First-principles data

Sc2ZrO [Cmmm], (100) surface, 4.8 Å film by PBEsol → density of states within about 0.2 eV of the Fermi level 1.170 states/eV per atom
(100) tetragonal Mg$_2$ScZn surface [I4/mmm], 4.5 Å film by r2SCAN → density of states within about 0.2 eV of the Fermi level 0.579 states/eV per atom
(001) orthorhombic Nb$_8$Fe surface [Fmmm], 13.6 Å film by HSEsol → density of states within about 0.2 eV of the Fermi level 0.850 states/eV per atom
tetragonal MoFeRhNi [I-4m2] by PBEsol → density of states within about 0.2 eV of the Fermi level 0.746 states/eV per atom, mean Fermi velocity 3.418 10⁵ m/s, spin polarisation near the Fermi level -11.18 %, shear modulus (Hill average) 117.9 GPa, Young's modulus (Hill average) 306.7 GPa, elastic constant C11 330.1 GPa
LaY$_4$Al$_2$, film with its surfaces parallel to the (11-20) planes, about 8 Å thick (on the ordered crystal's own axes), with Ga for the outermost Al by HSE12 → density of states within about 0.2 eV of the Fermi level 0.728 states/eV per atom
Zr3TaN2 [Cmcm], (010) surface, 11.0 Å film by r2SCAN → density of states within about 0.2 eV of the Fermi level 0.650 states/eV per atom
(010) orthorhombic ScSbTe surface [Pnma], 8.1 Å film by r2SCAN → density of states within about 0.2 eV of the Fermi level 0.151 states/eV per atom
(10-10) rhombohedral CaIr$_2$RhAl$_4$ surface [R-3m], 4.9 Å film by r2SCAN → density of states within about 0.2 eV of the Fermi level 0.486 states/eV per atom
(001) tetragonal Zr$_4$TaN$_4$ surface [I4/m], 9.2 Å film by PBEsol → density of states within about 0.2 eV of the Fermi level 0.367 states/eV per atom
(001) rock-salt InAs surface [Fm-3m], 11.3 Å film by PBEsol (remark: doubtful) → density of states within about 0.2 eV of the Fermi level 0.522 states/eV per atom
(10-10) trigonal YZr$_2$N$_3$ surface [P-3m1], 14.2 Å film by HSE06 → density of states within about 0.2 eV of the Fermi level 0.271 states/eV per atom
CrNi5 [P-62m] by r2SCAN → density of states within about 0.2 eV of the Fermi level 1.088 states/eV per atom, spin polarisation near the Fermi level -33.56 %, largest spin moment on one atom 2.454 μB